DFT results

Q: What does HSE06+SOC give for hole transport in Ba3Ga2Sb4 (space group C2/m)?
A: The maximum power factor divided by relaxation time at 300 K is 4.7 ×10¹⁰ W/(m K² s), the maximum power factor divided by relaxation time at 600 K is 8.9 ×10¹⁰ W/(m K² s) and the maximum power factor divided by relaxation time at 900 K is 7.6 ×10¹⁰ W/(m K² s).

Q: What does HSE06+SOC give for electron carriers in C4H6ClCuN10 (space group P2/c) (remark: The electrons are so heavy that they may hop rather than move in bands, which the calculation assumes)?
A: The maximum power factor divided by relaxation time at 300 K is 3.5 ×10¹⁰ W/(m K² s), the maximum power factor divided by relaxation time at 600 K is 3.3 ×10¹⁰ W/(m K² s) and the maximum power factor divided by relaxation time at 900 K is 2.7 ×10¹⁰ W/(m K² s).